Computed values

When MoFeP (No. 62) is calculated with DFT (PBE), the average DOS within approximately ±0.4 eV of the Fermi level is 0.832 states/eV per atom.
When a neutral vacancy on the tungsten sublattice in ordered W₀.₅Mo₀.₅S₂ (No. 164) (48-atom cell, from the pure elements) is calculated with DFT (LDA) (remark: doubtful: it includes the strain energy of another functional's geometry), the formation enthalpy is 6.66 eV.
When MgBeO₂ (No. 156) is calculated with HSE06@PBE, the calculated smallest direct gap is 6.291 eV.
When the (111) vacancy-ordered double perovskite Cs₂SnCl₆ surface (No. 225) (18.6 Å film) is calculated with DFT (PBE), the valence band maximum below the vacuum level is 6.85 eV.